With PBEsol, we obtain for diffusion of Sb along the Rh(111)–α-Al2O3(0001) coincidence boundary, Al2O3 being Al-terminated (matched at 3:1 surface cells, rotated by 30°, Al2O3 strained by -2.2% and -2.2%) (remark: the same calculation in r2SCAN missed its lab check; an idealized interface; the cell's two interfaces act on each other across the thin layer) a migration barrier of the pair of substitutional Sb and a vacancy on Rh sites (along [-101]) of 2.11 eV and a migration barrier of the pair of substitutional Sb and a vacancy on Rh sites (along [1-21]) of 2.11 eV.